Within rev-vdW-DF2//r²SCAN+rVV10, the etch step (*N)2(*NH)SiCl + HF(g) + H2O(g) → (*N)2SiClF···*NH2 + H2O(g) (HF adding across the Si-N back bond (to *NH), with H2O as the proton's relay) on β-Si3N4(0001) slab capped with 6.0 NH2/nm² and 6.0 NH/nm² (A_cell = 1.50 nm²) (remark: not checked against measurements) is found to have an energy of co-adsorption of both molecules prior to reaction (exothermic negative) of -1.33 eV, a reaction energy from separated reactants to separated products at the most favorable site found of 0.17 eV and a relative energy of the adsorbed product state (separated reactants = 0) of 0.09 eV.

Within RPBE//r²SCAN+rVV10, the etch step (*O)2Si(OH)2 + HF(g) + HF(g) → (*O)2SiF(OH) + HF(g) + H2O(g) (HF replacing OH, with a second HF as the proton's relay) on amorphous SiO2 with an OH coverage of 4.1 nm⁻² (one Si at the site coordinated before the step to O at 1.60, 1.63, 1.64 and 1.64 Å, 1.45 nm² simulation cell) (remark: not checked against measurements; one patch of a glass that a learned potential made; one site of one small amorphous model; the surface is metastable, as it has a lower form) is found to have an E_ads of both molecules together before reaction (negative if bound) of -0.76 eV, an E_rxn, isolated reactants to isolated products of -0.08 eV, a reaction energy from the separated reactants to the separated products, at the best site found of -0.41 eV, a reaction energy with products still adsorbed, relative to the separated reactants of -0.46 eV and a desorption energy (E_des) of both product molecules of 0.37 eV.